At the BEEF-vdW level, Y7LuC3N (space group R3m) (at 3 GPa) shows a density of states within about 0.4 eV of the Fermi level of 0.761 states/eV per atom.
According to DFT-r2SCAN, Li4Nb4SO7 (space group No. 8) ((001)-plane biaxial strain: +2.25%) has a longest distance from Nb to its first shell of neighbours of 2.451 Å and a strain normal to the (001) plane of -0.899 %.
According to DFT-PBEsol, Mg4ZnSeTe4 (space group Cm) (+2.25% biaxial strain in the (001) plane, other dimensions held) has a mean electron effective mass of 0.15 m_e.
At the rVV10 level, C4Cl3CoO4Si (space group No. 146) (uniaxial [11-20] strain of -1.5%) shows a mean electron effective mass of 3.50 m_e.
At the MS-PBEl level, Hf2C3 (space group No. 63) (lattice parameters set to Hf2B3 values) shows a density of states within about 0.2 eV of the Fermi level of 0.251 states/eV per atom.
According to optB88-vdW, Pb2Ti4O9F2 (space group C2/m) (-1% biaxial strain in the (010) plane) has a hole mass (harmonic mean over directions) of 1.844 m_e.
According to r²SCAN-L, ZrAl3-type Pd3In (remark: doubtful: the average over energy may be far from the value at the Fermi level itself, and can even change the other way) has a density of states within about 0.2 eV of the Fermi level of 0.352 states/eV per atom.
At the DFT-r2SCAN level, Mg2PAs3 (space group No. 36) shows a hole mass (harmonic mean over directions) of 0.245 m_e, a shear modulus (Hill average) of 22.69 GPa, a Young's modulus (Hill average) of 59.94 GPa, a Poisson's ratio (Hill average) of 0.321 and a longitudinal speed of sound in a polycrystal of 4.981 km/s.
At the MVS level, Co2HfSi2 (space group No. 139) (under uniaxial strain of +3% in the [110] direction, other dimensions fixed) shows a density of states within about 0.2 eV of the Fermi level of 0.621 states/eV per atom.
According to HISS, Cr4Mg2CAs (space group P-3m1) (remark: doubtful) has a volume of 17.2 Å³/atom.
According to MGGAC, SiBr4 (space group No. 217) has an onset of strong absorption (10 per μm) of 6.569 eV, a reflectance at 589 nm of 5.275 %, a refractive index at 589 nm of 1.596, an extinction coefficient at 589 nm of 0.000, a refractive index at 193 nm of 2.047 and an extinction coefficient at 193 nm of 0.047.
At the mBJ level, Y3GaO6 (space group Cmc21) shows a median energy of the optical transitions of 10.24 eV.
According to DFT-r2SCAN, Cu2InGaO4 (space group R-3m) has a calculated band gap of 0.78 eV.
According to SOGGA11, Co5NiAl6 (space group No. 65) has a density of states within about 0.4 eV of the Fermi level of 0.575 states/eV per atom.
According to DFT-HSE06, Ca2AlGaN2 (space group No. 99) (remark: doubtful) has a density of states within about 0.4 eV of the Fermi level of 0.096 states/eV per atom.
According to DFT-r2SCAN, Zr2ScN (space group No. 194) has a density of states within about 0.2 eV of the Fermi level of 0.983 states/eV per atom.
At the rVV10 level, C10H8Br2F2Sb2Ni (space group P-1) (on the lattice of C10H8Br2F2Sb2Pt) shows a density of states within about 0.4 eV of the Fermi level of 0.159 states/eV per atom, a spin polarisation near the Fermi level of -8.26 % and a largest spin moment on one atom of 0.522 μB.
According to DFT-PBEsol, wurtzite AlP (under biaxial strain of -2.25% in the (0001) plane, other dimensions fixed) (remark: doubtful) has a mean electron effective mass of 0.31 m_e.
At the vdW-DF level, YMnCuSb2 (space group I-4m2) (remark: not the ground state) shows a calculated band gap of 0.00 eV.
At the rev-vdW-DF2 level, Ta3SBr7 (space group No. 8) (uniaxial [010] strain of -1.5%) shows a calculated band gap of 0.73 eV.
At the PBEsol+DMFT level, B2 NiMn (uniaxial [001] strain of +2%) shows a largest lasting moment of a d shell in the paramagnet of 3.533 μB and a largest instantaneous moment of a d shell of 3.685 μB.
At the DFT-HSE06 level, Pb3H4Br2 (space group No. 164) (remark: doubtful: two programs disagree under PBEsol) shows a Poisson's ratio (Hill average) of 0.268.
According to r²SCAN+D3(BJ), SeS (space group P1) (+3% biaxial strain in the (001) plane) (remark: doubtful: it relaxed to a cell whose proportions differ from the given one's by over 8%) has a hole mass (harmonic mean over directions) of 0.650 m_e, an energy relative to the unstrained cell of 2.064 meV/atom and a mean in-plane stress, positive in tension of 0.485 GPa.
At the DFT-HSE06 level, ZnY2Pd3 (space group P4/mmm) (+2% biaxial strain in the (001) plane, other dimensions held) (remark: doubtful: the k-mesh, or the interpolation on it, may be too coarse) shows a density of states within about 0.2 eV of the Fermi level of 0.499 states/eV per atom, an energy relative to the unstrained cell of 9.266 meV/atom and a mean in-plane stress, positive in tension of 3.757 GPa.